Ba2ZnSe3 [Pnma], (001) facet, Ba termination above Se and, on the other side, Zn termination above Se by r2SCAN+rVV10 -> average surface energy of the two slab faces 0.56 J m-2, E − E_VBM of occupied surface states 0.14 eV, directionally averaged mean tensile surface stress f 0.5 N/m
MgAg3Zn4 [Immm], (001) facet, AgZn termination above 2 Zn and, on the other side, MgAg termination above AgZn by r²SCAN -> average surface energy of the two slab faces 0.96 J m-2, directionally averaged mean tensile surface stress f 0.9 N/m
PrCo2P2 [I4/mmm], (001) facet, P termination above 2 Co and, on the other side, Pr termination above P by r²SCAN -> average surface energy of the two slab faces 1.28 J m-2, directionally averaged mean tensile surface stress f 0.8 N/m
Cu2ZnSiSeS3 [Cm], (110) facet, a half layer of Zn termination above Se and, on the other side, a half layer of Zn termination above S by r²SCAN -> average surface energy of the two slab faces 0.58 J m-2, directionally averaged mean tensile surface stress f -0.1 N/m
Heusler Ni2ZrIn [Fm-3m], (111) facet, Zr termination above Ni and, on the other side, Ni termination above In by r²SCAN -> average surface energy of the two slab faces 1.92 J m-2, directionally averaged mean tensile surface stress f 2.2 N/m
SrMgIn3 [I-4m2], (101) facet, a half layer of Sr termination above Mg and, on the other side, a half layer of Sr termination above In by r²SCAN -> average surface energy of the two slab faces 0.74 J m-2, directionally averaged mean tensile surface stress f 0.5 N/m
Ca5InAl2 [I4/mcm], (110) surface, ending in 2 Ca over Ca2In2 and, on the other side, ending in Al over Ca4Al2 by r²SCAN -> average surface energy of the two slab faces 0.76 J m-2, directionally averaged mean tensile surface stress f 0.1 N/m
Mn2FeB2 [P4/mbm], (110) facet, a half layer of B termination above Mn and, on the other side, a half layer of B termination above Mn2B2 by r²SCAN -> average surface energy of the two slab faces 3.12 J m-2, directionally averaged mean tensile surface stress f 2.5 N/m
SrRuO3 [R-3c], (01-12) facet, SrO termination above O and, on the other side, O termination above Ru by r²SCAN -> average surface energy of the two slab faces 1.32 J m-2, directionally averaged mean tensile surface stress f 2.3 N/m
AgCuCdSiS4 [I-4], (103) facet, S termination above Si and, on the other side, Ag termination above S by r²SCAN -> average surface energy of the two slab faces 0.49 J m-2, directionally averaged mean tensile surface stress f 0.4 N/m
Cu2GaAlS4 [I-4], (102) facet, Cu2GaAlS4 termination above Cu2GaAlS4 by r²SCAN -> average surface energy of the two slab faces 0.66 J m-2, E − E_VBM of occupied surface states 0.29 eV, energy separation of unfilled surface states below the conduction-band bottom 0.25 eV, directionally averaged mean tensile surface stress f 0.3 N/m
CaBi2RhO6 [P21/c], (001) surface, ending in half a plane of BiO over BiO and, on the other side, ending in half a plane of BiO over O by r²SCAN -> average surface energy of the two slab faces 0.86 J m-2, directionally averaged mean tensile surface stress f 0.8 N/m
La2MgCo [C2/m], (100) surface, ending in half a plane of Mg over Mg and, on the other side, ending in half a plane of Mg over La by r²SCAN -> average surface energy of the two slab faces 0.77 J m-2, directionally averaged mean tensile surface stress f 0.0 N/m
ordered MoSe0.5S1.5 [P-6m2], (0001) facet, S termination above Mo, S, S, Mo, S and Se and, on the other side, S termination above Mo, S and Se by r2SCAN+rVV10 -> average surface energy of the two slab faces 0.19 J m-2, cleavage energy 24.3 meV/Å^2, directionally averaged mean tensile surface stress f 0.0 N/m
Zr3NiO [Cmcm], (001) facet, O termination above Zr and, on the other side, Zr termination above ZrNi by r²SCAN -> average surface energy of the two slab faces 1.86 J m-2, directionally averaged mean tensile surface stress f 0.0 N/m
LaRuSi3 [I4mm], (101) facet, La termination above Si and, on the other side, Si termination above Si and Ru by r²SCAN -> average surface energy of the two slab faces 1.53 J m-2, directionally averaged mean tensile surface stress f 1.7 N/m
Tm2MgGe2 [P4/mbm], (100) surface, ending in Mg over Ge and, on the other side, ending in Ge over Tm by r²SCAN -> average surface energy of the two slab faces 1.31 J m-2, directionally averaged mean tensile surface stress f 0.9 N/m
AgMn3Cr8S16 [R3m], (0001) facet, a half layer of Cr termination above Mn, 3 S, S, 3 Cr and S by r²SCAN -> average surface energy of the two slab faces 0.95 J m-2, directionally averaged mean tensile surface stress f 0.5 N/m
U3Ni4Si4 [Immm], (001) surface, ending in Ni over Si and, on the other side, ending in U over Si by r²SCAN -> average surface energy of the two slab faces 1.80 J m-2, directionally averaged mean tensile surface stress f 0.2 N/m
La8GeAs3Se4 [R-3m], (01-12) facet, La4GeAsSe2 termination above La4As2Se2 and, on the other side, La4As2Se2 termination above La4GeAsSe2 by r2SCAN+rVV10 -> average surface energy of the two slab faces 0.77 J m-2, directionally averaged mean tensile surface stress f 1.0 N/m
AgBSe2 [I-42d], (101) facet, Se termination above B and, on the other side, Ag termination above Se by r²SCAN -> average surface energy of the two slab faces 0.30 J m-2, energy separation of unfilled surface states below the conduction-band bottom 0.28 eV, directionally averaged mean tensile surface stress f 0.5 N/m
AuAl [P21/m], (001) facet, Al termination above Au by r²SCAN -> average surface energy of the two slab faces 1.26 J m-2, directionally averaged mean tensile surface stress f 0.6 N/m
Zr6Co7Al16 [Fm-3m], (111) surface, ending in 3 Zr over 3 Al and, on the other side, ending in 3 Al over Co4Al2 by r²SCAN -> average surface energy of the two slab faces 2.00 J m-2, directionally averaged mean tensile surface stress f 2.0 N/m
Ca3YTi4O12 [Pm], (100) facet, 2 O termination above O and, on the other side, 2 O termination above O, CaYTi2, O, 2 O, 2 O and O by r²SCAN -> average surface energy of the two slab faces 1.33 J m-2, directionally averaged mean tensile surface stress f 1.5 N/m